Calculated properties

Formula & Symmetry & Case & Theory & Calculated smallest valence-to-conduction band gap at the same k-point [eV] & observed \\
\hline
H8KLi3N4 & I-4 & in the unit cell of AgLi3H8N4 & vdW-DF-C09 & 2.902 & - \\
CdHgSn2Te4 & Cm & - & DFT-PBE & 0.636 & - \\
Hf2O6RbY & P4/mmm & - & DFT-PBE & 3.354 & - \\
Te2W & - & two-dimensional (2D) nanosheet, in-plane strain: +3%, biaxial & DFT-PBEsol & 0.910 & - \\
normal spinel Ga2MgO4 & - & (001) in-plane biaxial strain of -3%, no out-of-plane cell relaxation & HSE06@PBE & 5.496 & - \\
willemite-II Si3N4 & I-43d & +0.75% uniaxial strain along [111] & HSE06@PBE & 5.676 & unstrained Si3N4 (c (cubic), Fd-3m): band gap 4.8 eV \\
PtS2Se2Zr & - & two-dimensional (2D) nanosheet & DFT-r2SCAN & 1.265 & - \\
HgZn3S4 & P3m1 & -1.5% biaxial strain in the (0001) plane & HSE06@PBE & 1.712 & - \\